* polar Pca2₁ Hf$_{0.5}$Zr$_{0.5}$O$_{2}$ with cation-site fractions of 12.5% Y and 12.5% Nb, stress-free, one quasi-random Hf12Zr12Y4Nb4O64 cell: LDA (remark: not checked against measurements) Hill bulk modulus 215 GPa, Hill shear modulus 107 GPa
* monoclinic (P21/c) Hf0.5Zr0.5O2 with Te on 12.5% of the cation sites, stress-free, one quasi-random Hf14Zr14Te4O64 cell: r2SCAN+rVV10 (remark: not checked against measurements) Hill bulk modulus 199 GPa, Hill shear modulus 87 GPa
* monoclinic (P21/c) HfO2 with Zr on 25% of the cation sites, with the dopants filling adjacent cation planes in turn, normal to the polar phase's a axis, stress-free, Hf24Zr8O64 cell: r2SCAN+rVV10 (remark: not checked against measurements) Hill bulk modulus 186 GPa, Hill shear modulus 102 GPa
* monoclinic (P21/c) Hf0.5Zr0.5O2 with Y on 6.25% of the cation sites and F on 3.12% of the anion sites, stress-free, one quasi-random Hf15Zr15Y2O62F2 cell: r2SCAN+rVV10 (remark: not checked against measurements) Hill bulk modulus 178 GPa, Hill shear modulus 94 GPa